Computed values

YInSe₂S (Cc) by PBEsol → longitudinal speed of sound in a polycrystal 4.074 km/s, transverse speed of sound in a polycrystal 1.832 km/s, elastic Debye temperature 208.2 K
Zr3Rh (Pm-3n) by SevenNet-0 (machine-learned potential) → longitudinal speed of sound in a polycrystal 4.108 km/s, transverse speed of sound in a polycrystal 1.130 km/s, elastic Debye temperature 141.6 K; vs experiment: Zr3Rh (amorphous): Debye temperature = 191 K (calorimetric, liquid quenched)
V₆PtSi (Pm3̄) by PBEsol → longitudinal speed of sound in a polycrystal 6.633 km/s, transverse speed of sound in a polycrystal 3.599 km/s, elastic Debye temperature 507.9 K
Ba₃SrCd₂Sb₄ (Cm) by PBEsol → longitudinal speed of sound in a polycrystal 3.182 km/s, transverse speed of sound in a polycrystal 1.798 km/s, elastic Debye temperature 181.2 K
Ta₅MoPt₂ (P4̄m2) by PBEsol → longitudinal speed of sound in a polycrystal 4.727 km/s, transverse speed of sound in a polycrystal 2.443 km/s, elastic Debye temperature 318.9 K
BeMg2CdTe4 (Cm) by PBEsol → longitudinal speed of sound in a polycrystal 3.663 km/s, transverse speed of sound in a polycrystal 1.836 km/s, elastic Debye temperature 196.5 K
Sc₃Zr₃Ru₃Cu₂Pt (Imm2) by PBEsol → longitudinal speed of sound in a polycrystal 5.001 km/s, transverse speed of sound in a polycrystal 2.284 km/s, elastic Debye temperature 299.8 K
K₂YO₆Br (Fm3̄m) by MACE-MPA-0 (machine-learned potential) → longitudinal speed of sound in a polycrystal 6.614 km/s, transverse speed of sound in a polycrystal 3.785 km/s, elastic Debye temperature 523.4 K